We ran r²SCAN on InAl2C (P63/mmc) and found that its bulk elastic modulus is 109 GPa.